Calculated properties

harmonic transition-state theory on RPBE//rev-vdW-DF2 run on reaction Zn(C2H5)(acac)* → Zn(acac)* + C2H5* on Ni(111), acac: acetylacetonate (remark: no saddle, as the path falls straight to the products; the reactant is unbound in this method, so this means little) finished: 200 °C forward rate constant, log10(k/s⁻¹) = 7.0, 300 °C forward rate constant, log10(k/s⁻¹) = 7.8, 400 °C forward rate constant, log10(k/s⁻¹) = 8.5
harmonic transition-state theory on RPBE//rev-vdW-DF2 run on bond-breaking step that turns adsorbed SiFI3 into adsorbed SiI3 plus fluorine adatom on Ni/Si-terminated NiSi(111) (remark: the path may rise further; only an estimate, as no saddle converged; further bonds break past the saddle; the reactant is unbound in this method, so this means little) finished: 200 °C forward rate constant, log10(k/s⁻¹) = 6.7, 300 °C forward rate constant, log10(k/s⁻¹) = 7.7, 400 °C forward rate constant, log10(k/s⁻¹) = 8.4
harmonic transition-state theory on optB88-vdW//rev-vdW-DF2 run on elementary step HN(CH3)2* → CH3NHCH2* + H* on the Ni-terminated (100) surface of δ-Ni2Si (axes b < a < c) (remark: the same calculation in rev-vdW-DF2 missed its lab check on barriers) finished: 200 °C forward rate constant, log10(k/s⁻¹) = 1.6, 300 °C forward rate constant, log10(k/s⁻¹) = 3.5, 400 °C forward rate constant, log10(k/s⁻¹) = 4.8, log10 of the reverse rate coefficient in s⁻¹ per surface site at 300 °C, for unit coverages of the reacting species = 8.4, log10 of the reactive sticking coefficient at 300 °C = -0.5
harmonic transition-state theory on RPBE//rev-vdW-DF2 run on reaction Mo(CH2CHCH2)Cp(CO)2* → Mo(CH2CHCH2)Cp(CO)* + CO* on Mo(110) precovered with 4.6 H per nm², supercell area of 1.75 nm² (remark: a bond is so stretched that an adsorbate may be little more than its pieces; an adsorbed state may be short-lived; may be too fast, as any rise to the separated fragments isn't counted) finished: 200 °C forward rate constant, log10(k/s⁻¹) = 8.9, 300 °C forward rate constant, log10(k/s⁻¹) = 9.5, 400 °C forward rate constant, log10(k/s⁻¹) = 9.9
harmonic transition-state theory on rev-vdW-DF2 run on reaction RhCp(CO)2* → RhCp(CO)* + CO* on Rh(211) (remark: this method missed its lab check on barriers; a bond is so stretched that an adsorbate may be little more than its pieces; a lower path, on which other bonds change too, may exist; the barrier may be far too high, as the path may not begin at the reactant's lowest pose; it probably has a faster way to split) finished: 200 °C forward rate constant, log10(k/s⁻¹) = 4.9, 300 °C forward rate constant, log10(k/s⁻¹) = 6.2, 400 °C forward rate constant, log10(k/s⁻¹) = 7.2
harmonic transition-state theory on optB88-vdW//rev-vdW-DF2 run on reaction RuO(Cp)* → RuO* + (Cp)* on Ru(10-11) (remark: the same calculation in rev-vdW-DF2 missed its lab check on barriers; DFT didn't follow the whole path) finished: 200 °C forward rate constant, log10(k/s⁻¹) = 5.9, 300 °C forward rate constant, log10(k/s⁻¹) = 7.1, 400 °C forward rate constant, log10(k/s⁻¹) = 7.9, log10 of the reverse rate coefficient in s⁻¹ per surface site at 300 °C, for unit coverages of the reacting species = 4.9
harmonic transition-state theory on rev-vdW-DF2 run on CH3CH(CH2)CH3 transfer from adsorbed Ta(CH3CH(CH2)CH3)(CH3)3Cl to the Al-terminated Al3Ta(110) surface to leave adsorbed Ta(CH3)3Cl (remark: this method missed its lab check on barriers) finished: 200 °C forward rate constant, log10(k/s⁻¹) = 7.9, 300 °C forward rate constant, log10(k/s⁻¹) = 8.7, 400 °C forward rate constant, log10(k/s⁻¹) = 9.3, log10 of the reverse rate coefficient in s⁻¹ per surface site at 300 °C, for unit coverages of the reacting species = -3.4
harmonic transition-state theory on r²SCAN+rVV10//rev-vdW-DF2 run on reaction WO(Cp)* → WO* + (Cp)* on W(110) (remark: the same calculation in rev-vdW-DF2 missed its lab check on barriers) finished: 200 °C forward rate constant, log10(k/s⁻¹) = 3.7, 300 °C forward rate constant, log10(k/s⁻¹) = 5.2, 400 °C forward rate constant, log10(k/s⁻¹) = 6.2, log10 of the reverse rate coefficient in s⁻¹ per surface site at 300 °C, for unit coverages of the reacting species = 8.1
harmonic transition-state theory on r²SCAN+rVV10//rev-vdW-DF2 run on surface reaction CH2CH_ads → CH2C_ads + H_ads on single-crystal Cu(111) (remark: the same calculation in rev-vdW-DF2 missed its lab check on barriers) finished: 200 °C forward rate constant, log10(k/s⁻¹) = 4.4, 300 °C forward rate constant, log10(k/s⁻¹) = 5.9, 400 °C forward rate constant, log10(k/s⁻¹) = 7.0, log10 of the reverse rate coefficient in s⁻¹ per surface site at 300 °C, for unit coverages of the reacting species = 7.2
harmonic transition-state theory on r²SCAN+rVV10//rev-vdW-DF2 run on the reaction RuCl2(CO)3* + SiH3* → RuCl(CO)3* + SiH3Cl* on Ru/Si-terminated CsCl-type RuSi(110) (remark: the same calculation in rev-vdW-DF2 missed its lab check on barriers; a lower path, on which other bonds change too, may exist; a much lower path may exist) finished: log₁₀(k_1/s⁻¹), forward step, per site with θ = 1 for each adsorbed reactant, T = 200 °C = -3.9, log₁₀(k_1/s⁻¹), forward step, per site with θ = 1 for each adsorbed reactant, T = 300 °C = -1.0, log₁₀(k_1/s⁻¹), forward step, per site with θ = 1 for each adsorbed reactant, T = 400 °C = 1.0, log10 of the reverse rate coefficient in s⁻¹ per surface site at 300 °C, for unit coverages of the reacting species = -6.3
harmonic transition-state theory on r²SCAN+rVV10//rev-vdW-DF2 run on bond cleavage in TaF4* yielding TaF3* + F* on ε-TaN(10-11) terminated by N atoms (remark: the same calculation in rev-vdW-DF2 missed its lab check on barriers) finished: 200 °C forward rate constant, log10(k/s⁻¹) = 8.0, 300 °C forward rate constant, log10(k/s⁻¹) = 8.9, 400 °C forward rate constant, log10(k/s⁻¹) = 9.6, log10 of the reverse rate coefficient in s⁻¹ per surface site at 300 °C, for unit coverages of the reacting species = 3.3
harmonic transition-state theory on rev-vdW-DF2 run on the reaction Rh(C2H4)2(Cp)* → Rh(C2H4)(Cp)* + C2H4* on Al/Rh-terminated RhAl(110) (remark: this method missed its lab check on barriers; only an estimate, as no saddle converged) finished: 200 °C forward rate constant, log10(k/s⁻¹) = 0.2, 300 °C forward rate constant, log10(k/s⁻¹) = 2.8, 400 °C forward rate constant, log10(k/s⁻¹) = 4.7, log10 of the reverse rate coefficient in s⁻¹ per surface site at 300 °C, for unit coverages of the reacting species = -11.0, log10 of the reactive sticking coefficient at 300 °C = -8.0
harmonic transition-state theory on rev-vdW-DF2 run on the reaction Al(CH3)2Cl2* → Al(CH3)Cl2* + CH3* on Al/Co-terminated CoAl(110) (remark: this method missed its lab check on barriers; a bond is so stretched that an adsorbate may be little more than its pieces; a pose with a barely broken bond is lower; the barrier may be too low, as DFT didn't follow the whole path; no saddle, as the path falls straight to the products) finished: 200 °C forward rate constant, log10(k/s⁻¹) = 9.9, 300 °C forward rate constant, log10(k/s⁻¹) = 10.1, 400 °C forward rate constant, log10(k/s⁻¹) = 10.3
harmonic transition-state theory on RPBE//rev-vdW-DF2 run on SiH2F* → SiH2* + F* on the Si-terminated NiSi2(111) surface finished: 200 °C forward rate constant, log10(k/s⁻¹) = 2.4, 300 °C forward rate constant, log10(k/s⁻¹) = 4.1, 400 °C forward rate constant, log10(k/s⁻¹) = 5.2, log10 of the reverse rate coefficient in s⁻¹ per surface site at 300 °C, for unit coverages of the reacting species = 4.0
harmonic transition-state theory on RPBE//rev-vdW-DF2 run on reaction ScCpCl* → Sc(Cp)* + Cl* on Sc/Si-terminated ScSi(010) (axes c < a < b) (remark: the program warned about an electronic state) finished: 200 °C forward rate constant, log10(k/s⁻¹) = 6.1, 300 °C forward rate constant, log10(k/s⁻¹) = 7.4, 400 °C forward rate constant, log10(k/s⁻¹) = 8.2, log10 of the reverse rate coefficient in s⁻¹ per surface site at 300 °C, for unit coverages of the reacting species = 13.0
harmonic transition-state theory on r²SCAN+rVV10//rev-vdW-DF2 run on elementary step CH3CHCH* → CH3CCH* + H* on the Si-terminated (011) surface of IrSi (axes b < a < c) (remark: the same calculation in rev-vdW-DF2 missed its lab check on barriers) finished: 200 °C forward rate constant, log10(k/s⁻¹) = 5.0, 300 °C forward rate constant, log10(k/s⁻¹) = 6.5, 400 °C forward rate constant, log10(k/s⁻¹) = 7.5, log10 of the reverse rate coefficient in s⁻¹ per surface site at 300 °C, for unit coverages of the reacting species = 4.6
harmonic transition-state theory on RPBE//rev-vdW-DF2 run on *MoO(NH)(OH) → *MoO(OH) + *NH on β-Mo2N(001) (Mo/N-terminated) finished: 200 °C forward rate constant, log10(k/s⁻¹) = 2.8, 300 °C forward rate constant, log10(k/s⁻¹) = 4.5, 400 °C forward rate constant, log10(k/s⁻¹) = 5.7, log10 of the reverse rate coefficient in s⁻¹ per surface site at 300 °C, for unit coverages of the reacting species = 1.8
harmonic transition-state theory on optB88-vdW//rev-vdW-DF2 run on reaction cyclo[CH2CH2CH2CHCHCH]* → chd* + H* on N/Ti-terminated TiN(100), chd: 1,3-cyclohexadiene (remark: the same calculation in rev-vdW-DF2 missed its lab check on barriers) finished: 200 °C forward rate constant, log10(k/s⁻¹) = 1.6, 300 °C forward rate constant, log10(k/s⁻¹) = 3.7, 400 °C forward rate constant, log10(k/s⁻¹) = 5.2, log10 of the reverse rate coefficient in s⁻¹ per surface site at 300 °C, for unit coverages of the reacting species = 10.8
harmonic transition-state theory on RPBE//rev-vdW-DF2 run on surface reaction CH3C(O)CHCHCHCH_ads → CH2C(O)CHCHCHCH_ads + H_ads on single-crystal Ir(211) finished: 200 °C forward rate constant, log10(k/s⁻¹) = 6.1, 300 °C forward rate constant, log10(k/s⁻¹) = 7.2, 400 °C forward rate constant, log10(k/s⁻¹) = 8.0, log10 of the reverse rate coefficient in s⁻¹ per surface site at 300 °C, for unit coverages of the reacting species = 3.3
harmonic transition-state theory on rev-vdW-DF2 run on reaction Al(CH3CH(CH2)CH3)3Cl* + Ti(N(CH3)2)2Cl* → Ti(CH3CH(CH2)CH3)(N(CH3)2)2Cl* + Al(CH3CH(CH2)CH3)2Cl* on Al-terminated γ-TiAl(110) (remark: this method missed its lab check on barriers; a lower minimum lies just before the saddle) finished: log₁₀(k_1/s⁻¹), forward step, per site with θ = 1 for each adsorbed reactant, T = 200 °C = -5.6, log₁₀(k_1/s⁻¹), forward step, per site with θ = 1 for each adsorbed reactant, T = 300 °C = -2.5, log₁₀(k_1/s⁻¹), forward step, per site with θ = 1 for each adsorbed reactant, T = 400 °C = -0.4
harmonic transition-state theory on RPBE//rev-vdW-DF2 run on the reaction SiBr2N(CH3)2* → N(CH3)2* + SiBr2* on Si-terminated C49-TiSi2(021) (axes a < c < b) finished: 200 °C forward rate constant, log10(k/s⁻¹) = 8.9, 300 °C forward rate constant, log10(k/s⁻¹) = 9.7, 400 °C forward rate constant, log10(k/s⁻¹) = 10.2, log10 of the reverse rate coefficient in s⁻¹ per surface site at 300 °C, for unit coverages of the reacting species = 6.6
harmonic transition-state theory on r²SCAN+rVV10//rev-vdW-DF2 run on H transfer from adsorbed CpH to the Al/Ni-terminated NiAl(110) surface to form adsorbed Cp (remark: the same calculation in rev-vdW-DF2 missed its lab check on barriers) finished: 200 °C forward rate constant, log10(k/s⁻¹) = 6.9, 300 °C forward rate constant, log10(k/s⁻¹) = 8.3, 400 °C forward rate constant, log10(k/s⁻¹) = 9.3, log10 of the reverse rate coefficient in s⁻¹ per surface site at 300 °C, for unit coverages of the reacting species = 3.5, log10 of the reactive sticking coefficient at 300 °C = -1.7
harmonic transition-state theory on RPBE//rev-vdW-DF2 run on the reaction MoOCl4* + SiI3* → MoOCl3* + SiClI3* on Si-terminated Mo3Si(110) finished: log₁₀(k_1/s⁻¹), forward step, per site with θ = 1 for each adsorbed reactant, T = 200 °C = -4.9, log₁₀(k_1/s⁻¹), forward step, per site with θ = 1 for each adsorbed reactant, T = 300 °C = -1.7, log₁₀(k_1/s⁻¹), forward step, per site with θ = 1 for each adsorbed reactant, T = 400 °C = 0.5, log10 of the reverse rate coefficient in s⁻¹ per surface site at 300 °C, for unit coverages of the reacting species = -0.5
harmonic transition-state theory on optB88-vdW//rev-vdW-DF2 run on surface reaction N(CH3)2* → CH3NCH2* + H* on the Si-terminated MnP-type RhSi(011) surface (axes b < a < c) (remark: the same calculation in rev-vdW-DF2 missed its lab check on barriers) finished: 200 °C forward rate constant, log10(k/s⁻¹) = 4.6, 300 °C forward rate constant, log10(k/s⁻¹) = 5.9, 400 °C forward rate constant, log10(k/s⁻¹) = 6.9, log10 of the reverse rate coefficient in s⁻¹ per surface site at 300 °C, for unit coverages of the reacting species = 10.1
harmonic transition-state theory on RPBE//rev-vdW-DF2 run on the reaction HCHO* → CH2* + O* on Si-terminated CoSi2(111) precovered with 16.1 Si per nm², 1.12 nm² cell finished: 200 °C forward rate constant, log10(k/s⁻¹) = 2.2, 300 °C forward rate constant, log10(k/s⁻¹) = 4.2, 400 °C forward rate constant, log10(k/s⁻¹) = 5.7, log10 of the reverse rate coefficient in s⁻¹ per surface site at 300 °C, for unit coverages of the reacting species = 7.6, log10 of the reactive sticking coefficient at 300 °C = -6.1
harmonic transition-state theory on r²SCAN+rVV10//rev-vdW-DF2 run on SiHBr_ads → SiH_ads + Br_ads on silicon-terminated tetragonal MoSi2(112) (remark: the same calculation in rev-vdW-DF2 missed its lab check on barriers) finished: 200 °C forward rate constant, log10(k/s⁻¹) = 10.1, 300 °C forward rate constant, log10(k/s⁻¹) = 10.5, 400 °C forward rate constant, log10(k/s⁻¹) = 10.8
harmonic transition-state theory on r²SCAN+rVV10//rev-vdW-DF2 run on cyclo[C(CH2)CHCHCHCH]_ads → cyclo[C(CH2)CCHCHCH]_ads + H_ads at the platinum (111) surface (remark: the same calculation in rev-vdW-DF2 missed its lab check on barriers) finished: 200 °C forward rate constant, log10(k/s⁻¹) = -0.8, 300 °C forward rate constant, log10(k/s⁻¹) = 1.6, 400 °C forward rate constant, log10(k/s⁻¹) = 3.3, log10 of the reverse rate coefficient in s⁻¹ per surface site at 300 °C, for unit coverages of the reacting species = 6.8, log10 of the reactive sticking coefficient at 300 °C = 0.0
harmonic transition-state theory on r²SCAN+rVV10//rev-vdW-DF2 run on the reaction chain-C6* → 2 CCC* on Al-terminated Al3Ti(110), chain-C6: a chain of bare carbon atoms (remark: the same calculation in rev-vdW-DF2 missed its lab check on barriers; the surface itself rearranges) finished: 200 °C forward rate constant, log10(k/s⁻¹) = 9.7, 300 °C forward rate constant, log10(k/s⁻¹) = 10.3, 400 °C forward rate constant, log10(k/s⁻¹) = 10.7, log10 of the reverse rate coefficient in s⁻¹ per surface site at 300 °C, for unit coverages of the reacting species = -7.1
harmonic transition-state theory on RPBE//rev-vdW-DF2 run on fragmentation of adsorbed SiH3SiH into SiH3 and SiH adspecies on Si-terminated TaSi2(10-12) finished: 200 °C forward rate constant, log10(k/s⁻¹) = 5.9, 300 °C forward rate constant, log10(k/s⁻¹) = 7.2, 400 °C forward rate constant, log10(k/s⁻¹) = 8.1, log10 of the reverse rate coefficient in s⁻¹ per surface site at 300 °C, for unit coverages of the reacting species = 5.0
harmonic transition-state theory on RPBE//rev-vdW-DF2 run on CH3CHNCH3_ads → CH3CNCH3_ads + H_ads on aluminum-terminated theta-phase CuAl2(001) finished: 200 °C forward rate constant, log10(k/s⁻¹) = 3.9, 300 °C forward rate constant, log10(k/s⁻¹) = 5.6, 400 °C forward rate constant, log10(k/s⁻¹) = 6.9, log10 of the reverse rate coefficient in s⁻¹ per surface site at 300 °C, for unit coverages of the reacting species = 9.7, log10 of the reactive sticking coefficient at 300 °C = -3.2